Computed values

InGaZnO4 in a low-density amorphous state at 4.75 g/cm³, H atom (neighbours In at 1.90 Å (which has 5 O), In at 1.92 Å (5 O); nearest O at 2.67 and 2.75 Å) at interstitial H (charge -1; as H on metal; nearest metals In at 1.9 Å, In at 1.9 Å, Ga at 3.2 Å, Ga at 3.2 Å and Zn at 3.3 Å) by LAK on r2SCAN geometries (remark: such values missed their lab check, which had only other elements; a learned potential made the glass; usually not the lowest form at this charge; includes a lasting rearrangement of the glass) → quadrupole coupling C_Q of ²H 0.061 MHz, field-gradient asymmetry η 0.20